Computed values

[LDA] non-polar orthorhombic (Pbcn) HfO2 with N on 3.12% of the anion sites and H on 3.12% of the anion sites, stress-free, Hf32O60N2H2 cell (remark: not checked against measurements): theoretical E_gap (counting any defect levels) = 4.04 eV
[LDA] Ga-doped antipolar orthorhombic Pbca Hf0.5Zr0.5O2 with 12.5% Ga on the cation sites and 3.12% charge-compensating O vacancies on the O sites, clamped to the polar phase's (111) plane at +2% biaxial strain, in its own lowest orientation, one quasi-random Hf14Zr14Ga4O62 cell (remark: not checked against measurements): theoretical E_gap (counting any defect levels) = 3.74 eV
[HSE06 on r²SCAN+rVV10 geometries] tetragonal polymorph of ZrO2 (P42/nmc) with 6.25% of its cation sites taken by La and 6.25% by Ta, clamped to the polar phase's (001) plane at +2% biaxial strain, in its own lowest orientation, one quasi-random Zr28La2Ta2O64 cell (remark: not checked against measurements; the tetragonal cell is distorted, and is tetragonal only on average): theoretical E_gap (counting any defect levels) = 5.54 eV
[r2SCAN] polar orthorhombic Hf0.5Zr0.5O2 (space group 29) with cation-site Al at 6.25% and compensating O vacancies on 1.56% of the O sublattice, clamped to the polar phase's (001) plane at +1% biaxial strain, in its own lowest orientation, one quasi-random Hf15Zr15Al2O63 cell (remark: not checked against measurements): theoretical E_gap (counting any defect levels) = 4.04 eV
[HSE06 on r²SCAN+rVV10 geometries] Hf-substituted wurtzite AlN (cation-site fraction 6.25%) with compensating cation vacancies (cation-site fraction 2.08%), (0001) film at +1% biaxial strain, one quasi-random Al44Hf3N48 cell, lowest unconstrained path found for polarization reversal in 48 formula units: theoretical E_gap (at the transition state) = 3.82 eV
[HSE06 on r²SCAN+rVV10 geometries] La-doped antipolar orthorhombic Pbca ZrO2 with 6.25% La on the cation sites and 1.56% charge-compensating O vacancies on the O sites, clamped to the polar phase's (111) plane at 0% biaxial strain, in its own lowest orientation, one quasi-random Zr30La2O63 cell (remark: not checked against measurements): theoretical E_gap (counting any defect levels) = 5.03 eV
[optB86b-vdW] PtSSe (Se-Pt-S from the bottom) on ZrS2 bilayer with both layers on AbC sites, sites lettered from the bottom, anions in capitals, strained to a common lattice (remark: not checked against measurements): theoretical E_gap = 0.39 eV
[HSE06 on r²SCAN+rVV10 geometries] Al0.75Sc0.25N in the flat-layer P6_3/mmc-type hexagonal structure (planarity imposed), cation sites 6.25% occupied by Si and 2.08% vacant for charge neutrality, clamped to the wurtzite phase's (0001) plane at +1% biaxial strain, one quasi-random Al32Sc12Si3N48 cell (remark: this method missed its lab check): theoretical E_gap (counting any defect levels) = 3.03 eV
[r2SCAN] Pca2₁ Hf0.5Zr0.5O2 with Ca on 3.12% and Ta on 6.25% of the cation sites, stress-free, one quasi-random Zr15Hf14Ta2CaO64 cell (remark: not checked against measurements): theoretical E_gap (counting any defect levels) = 4.17 eV
[HSE06 on r²SCAN+rVV10 geometries] wurtzite-structure AlN containing 25 at.% strontium and 25 at.% hafnium relative to total cations, stress-free, one quasi-random Al24Sr12Hf12N48 cell (remark: this method missed its lab check): theoretical E_gap (counting any defect levels) = 2.47 eV
[rev-vdW-DF2] monolayer H-WTe2 on a polar α-In2Se3-type Ga2S3 monolayer, 1×1 on 1×1 cells, the polar layer strained to fit, the polar layer's dipole away from H-WTe2, which lies on its sixfold side (remark: not checked against measurements; rough, as the gap is nearly or fully closed): theoretical E_gap = 0.13 eV
[HSE06 on r²SCAN+rVV10 geometries] Nd-doped antipolar orthorhombic Pbca HfO2 with 6.25% Nd on the cation sites and 1.56% charge-compensating O vacancies on the O sites, clamped to the polar phase's (001) plane at -2% biaxial strain, in its own lowest orientation, one quasi-random Hf30Nd2O63 cell (remark: not checked against measurements; 4f levels left out): theoretical E_gap (counting any defect levels) = 5.11 eV
[HSE06] Ge-doped tetragonal Hf0.75Zr0.25O2 (P42/nmc) with 3.12% of the cation sites substituted, stress-free, one quasi-random Hf23Zr8GeO64 cell (remark: not checked against measurements): theoretical E_gap (counting any defect levels) = 6.10 eV
[HSE06 on r²SCAN+rVV10 geometries] 4-layer GaS slab in the AbbA/BccB/CbbC/BaaB stacking order, sites lettered from the bottom, anions in capitals (remark: not checked against measurements): theoretical E_gap = 2.54 eV
[HSE06 on r²SCAN+rVV10 geometries] La-doped antipolar orthorhombic Pbca HfO2 with 6.25% La on the cation sites and 1.56% charge-compensating O vacancies on the O sites, clamped to the polar phase's (111) plane at +1% biaxial strain, in its own lowest orientation, one quasi-random Hf30La2O63 cell (remark: not checked against measurements): theoretical E_gap (counting any defect levels) = 5.32 eV
[HSE06 on r²SCAN+rVV10 geometries] wurtzite-structure AlN containing 8.33 at.% indium and 8.33 at.% yttrium relative to total cations, stress-free, one quasi-random Al40In4Y4N48 cell, lowest unconstrained path found for polarization reversal in 48 formula units: theoretical E_gap (at the transition state) = 3.92 eV
[r2SCAN] Cd-substituted wurtzite ZnS (8.33% cation-site substitution), stress-free, one quasi-random Zn44Cd4S48 cell (remark: the same calculation in HSE06 missed its lab check): theoretical E_gap (counting any defect levels) = 2.63 eV
[HSE06 on r²SCAN+rVV10 geometries] tetragonal (P42/nmc) HfO2 with Ca on 3.12% of the cation sites and Mo on 3.12% of the cation sites, stress-free, one quasi-random Hf30CaMoO64 cell (remark: not checked against measurements): theoretical E_gap (counting any defect levels) = 3.69 eV
[HSE06 on r²SCAN+rVV10 geometries] wurtzite-structure AlN containing 16.7 at.% zinc and 16.7 at.% titanium relative to total cations, (0001) film at +1% biaxial strain, one quasi-random Al32Zn8Ti8N48 cell, lowest unconstrained path found for polarization reversal in 48 formula units: theoretical E_gap (at the transition state) = 2.06 eV
[r²SCAN+rVV10] Ce-substituted Pca2₁ HfO2, 12.5% of cation sites, clamped to the polar phase's (001) plane at 0% biaxial strain, in its own lowest orientation, one quasi-random Hf28Ce4O64 cell (remark: not checked against measurements): theoretical E_gap (counting any defect levels) = 2.30 eV
[HSE06] polar orthorhombic (Pca21) Hf0.75Zr0.25O2 with Mg on 6.25% of the cation sites and compensating vacancies on 3.12% of the O sites, stress-free, one quasi-random Hf23Zr7Mg2O62 cell (remark: not checked against measurements): theoretical E_gap (counting any defect levels) = 5.38 eV
[r²SCAN+rVV10] antipolar orthorhombic (Pbca) Hf0.5Zr0.5O2 with Eu on 12.5% of the cation sites and compensating vacancies on 3.12% of the O sites, stress-free, one quasi-random Hf14Zr14Eu4O62 cell (remark: not checked against measurements; 4f levels left out): theoretical E_gap (counting any defect levels) = 4.15 eV
[HSE06 on r²SCAN+rVV10 geometries] ZnO, layered hexagonal, buckling suppressed by constraint, Mn dopant on 33.3% of cation sites, stress-free, one quasi-random Zn32Mn16O48 cell (remark: this method missed its lab check; a structure has almost no gap, so the k-mesh may be too coarse): theoretical E_gap (counting any defect levels) = 0.78 eV
[HSE06 on r²SCAN+rVV10 geometries] wurtzite-structure Al0.75Sc0.25N containing 4.17 at.% magnesium and 4.17 at.% silicon relative to total cations, stress-free, one quasi-random Al32Sc12Si2Mg2N48 cell (remark: this method missed its lab check): theoretical E_gap (counting any defect levels) = 4.42 eV
[HSE06] Pca2₁ Hf0.5Zr0.5O2 with Sr on 6.25% and Ta on 12.5% of the cation sites, stress-free, one quasi-random Hf13Zr13Ta4Sr2O64 cell (remark: not checked against measurements): theoretical E_gap (counting any defect levels) = 5.23 eV
[HSE06 on r²SCAN+rVV10 geometries] NbOFCl monolayer adopting the NbOI2 structure, bridging Cl and F alternating, metals dimerized across Cl, relaxed from a polar start (remark: not checked against measurements; another form is lower than the polar one): theoretical E_gap = 1.74 eV
[HSE06 on r²SCAN+rVV10 geometries] zinc blende Zn0.67Mg0.33O with In on 4.17% of the cation sites and compensating vacancies on 2.08% of the cation sites, stress-free, one quasi-random Zn29Mg16In2O48 cell (remark: this method missed its lab check): theoretical E_gap (counting any defect levels) = 2.67 eV
[HSE06 on r²SCAN+rVV10 geometries] Al-substituted wurtzite Zn0.67Mg0.33O (cation-site fraction 12.5%) with compensating cation vacancies (cation-site fraction 6.25%), stress-free, one quasi-random Zn23Mg16Al6O48 cell (remark: this method missed its lab check): theoretical E_gap (counting any defect levels) = 3.17 eV
[LDA] SnSSe (S-Sn-Se from the bottom) on PtSe2 bilayer with both layers on AbC sites, sites lettered from the bottom, anions in capitals, strained to a common lattice (remark: not checked against measurements; rough, as the gap is nearly or fully closed): theoretical E_gap = 0.12 eV
[PBEsol] polar orthorhombic (Pca21) HfO2 with Y on 6.25% of the cation sites and compensating vacancies on 1.56% of the O sites, with the dopants filling adjacent cation planes in turn, normal to the polar phase's b axis, stress-free, Hf30Y2O63 cell (remark: not checked against measurements): theoretical E_gap (counting any defect levels) = 3.47 eV
[HSE06 on r²SCAN+rVV10 geometries] polar orthorhombic ZrO2 (space group 29) with cation-site Ga at 6.25% and compensating O vacancies on 1.56% of the O sublattice, (111) film at -1% biaxial strain, one quasi-random Zr30Ga2O63 cell, lowest unconstrained path found for polarization reversal in 32 formula units (remark: the polar phase is strongly distorted): theoretical E_gap (at the transition state) = 5.11 eV
[HSE06 on r²SCAN+rVV10 geometries] wurtzite GaN with Be on 25% of the cation sites and Hf on 25% of the cation sites, stress-free, one quasi-random Ga24Be12Hf12N48 cell, uniform polarization reversal through the layered hexagonal structure: theoretical E_gap (at the transition state) = 2.19 eV